Calculated properties

formula	case	method	remark	result
pair of neutral Cl and Cu atoms in vacuum	lowest electronic state found, relative to the separate atoms	scalar-relativistic LDA	not checked against measurements	E_int at R = 1.1 Å 34.96 eV; E_int at R = 1.2 Å 20.40 eV; E_int at R = 1.3 Å 10.84 eV; E_int at R = 1.4 Å 4.606 eV; E_int at R = 1.5 Å 0.630 eV; E_int at R = 1.6 Å -1.825 eV
pair of neutral He and B atoms in vacuum	lowest electronic state found, relative to the separate atoms	scalar-relativistic ωB97M-V	not checked against measurements	E_int at R = 1.2 Å 2.179 eV; E_int at R = 1.3 Å 1.696 eV; E_int at R = 1.4 Å 1.323 eV; E_int at R = 1.5 Å 1.027 eV; E_int at R = 1.6 Å 0.788 eV; E_int at R = 1.8 Å 0.447 eV